First-principles data

r²SCAN run on Hf0.5Zr0.5O2 in the tetragonal P42/nmc structure with Tm replacing 12.5% of the cations, charge-balanced by vacancies on 3.12% of the O sites, stress-free, one quasi-random Hf14Zr14Tm4O62 cell (remark: the same calculation in r2SCAN+rVV10 missed its lab check; the tetragonal cell is distorted, and is tetragonal only on average) finished: direction-averaged clamped-strain static permittivity = 40.8, minimum principal value of the static relative permittivity tensor at fixed strain = 24.6, second-largest principal static permittivity at constant strain = 38.9, largest eigenvalue of the static dielectric tensor at fixed strain = 58.8